## am-InGaZnO4, O atom (bonded to 3 In; to 2 In and 1 Zn without the defect; 2.19 Å from the defect) at an O vacancy holding two H (charge +2; as one H on metal and a hydroxyl; the missing O was bonded to 3 In; nearest metals In at 2.0 Å, In at 2.1 Å, In at 2.3 Å, Zn at 3.1 Å and In at 3.2 Å)
HSE06 on r2SCAN geometries results
remark: such values missed their lab check; a learned potential made the glass
oxygen-17 quadrupolar coupling C_Q: 5.73 MHz